crystal  space group  system  experiment  theory  remark  calculated band gap [eV]
monoclinic ordered Hf$_{0.25}$Zr$_{0.75}$S$_2$  Pm, no. 6  -  -  evGW0@PBEsol  -  1.85
orthorhombic BeB$_2$C$_2$  Pnnm, no. 58  -  -  HSE06  -  2.21
monoclinic ordered Sr$_{0.5}$Ca$_{1.5}$GeO$_4$  Pm, no. 6  -  -  r²SCAN0  -  5.68
trigonal LaYO$_3$  P3m1, no. 156  -1.5% (0001) biaxial strain  -  sX-LDA  -  5.36
tetragonal ordered Cd$_{0.5}$Mg$_{0.5}$S$_{0.5}$Se$_{0.5}$  P-4m2, no. 115  -  -  GW (G₀W₀@r²SCAN)  -  3.15
rhombohedral B$_2$AsSb  R3m, no. 160  ε$_{biax}$ = +2.4% in the (0001) plane, all other strains zero  -  sX-LDA  -  1.06
hexagonal Te$_2$Se  P6$_3$mc, no. 186  [1-100] axis strained by +3%, remaining dimensions unchanged  -  DSH  -  0.55
ZnPSe3  R-3  -  -  HSE06+D3  -  2.31
wurtz-stannite Ag$_2$ZnSiS$_4$  -  -1% (001) biaxial strain  unstrained Ag2ZnSiS4 (monoclinic, Pc): band gap = 3.28 eV (direct)  HSE06  -  2.60
orthorhombic TaPd$_2$  Immm, no. 71  uniaxial strain ε = -0.75% along [001]  -  rVV10  -  0.00
Cu2SbPS8  C2  -  -  HISS  -  1.94
trigonal ordered In$_{0.75}$Al$_{0.25}$P$_{0.25}$Sb$_{0.75}$  P3m1, no. 156  -  -  GGA-PBEsol  -  0.00
monoclinic SnGe$_5$P$_6$  Cm, no. 8  under an applied pressure of 3 GPa  -  HSE06+D3(BJ)  -  0.00
orthorhombic NbWRuCu  Pmm2, no. 25  -  -  HISS  -  0.00
trigonal CsPtO$_6$I  P312, no. 149  -  -  LDA  -  1.95
trigonal HfNb$_2$Au$_9$  P-3m1, no. 164  -  -  HSE06  -  0.00
rhombohedral Ca$_2$HgO$_3$  R-3m, no. 166  -  -  DSH  -  4.66
monoclinic SrPb$_2$SnTe$_4$  P2/m, no. 10  lattice parameters set to CaPb$_2$SnTe$_4$ values  -  r²SCAN+SOC  doubtful: the gap is so narrow that the bands may be crossed or inverted  0.13
rhombohedral LiIrBiAsO$_6$  R3, no. 146  -  -  HSE06  -  2.84
monoclinic In$_4$HgSeTe$_2$  P2/m, no. 10  under an applied pressure of 4 GPa  -  HSE06  -  0.00
orthorhombic ordered K$_{0.5}$Rb$_{1.5}$PdH$_2$  Amm2, no. 38  -  -  EV93  -  1.25
monoclinic ordered Cs$_{0.5}$Rb$_{0.5}$AlS$_2$  C2, no. 5  -  -  N12-SX  -  4.53
NaBiHf2O6  R3  -  -  TASK  -  4.66
hexagonal Ta$_2$Ru$_2$VN$_5$  P-6m2, no. 187  -  -  HSE06  -  0.00